GaIrNi (space group P3m1) by r²SCAN => DOS at EF with SOC 0.55 per eV per atom
IrFe5 (space group Cmmm) by r²SCAN => DOS at EF with SOC 0.49 per eV per atom, spin-orbit-corrected cohesive energy E_coh 5.02 eV atom⁻¹
CaIr3Ge2 (space group P6/mmm) by r²SCAN => DOS at EF with SOC 0.40 per eV per atom
PtNi4Y2Ge3 (space group P-4m2) by r²SCAN => DOS at EF with SOC 0.66 per eV per atom
SnAu6CuBa2 (space group C2/m) by r²SCAN => DOS at EF with SOC 0.35 per eV per atom
Sn3Tl2Se6 (space group C2/m) by r2SCAN+rVV10 => DOS at EF with SOC 0.52 per eV per atom
IrZr6N4 (space group Cmcm) by r²SCAN => DOS at EF with SOC 0.37 per eV per atom, spin-orbit-corrected cohesive energy E_coh 6.99 eV atom⁻¹
Pt3PdY4 (space group Pm) by r²SCAN => DOS at EF with SOC 0.59 per eV per atom